GGA-PBEsol gives Ti<sub>2</sub>MoN<sub>3</sub> in #71 a cell volume per atom of 9.5 Å^3/atom.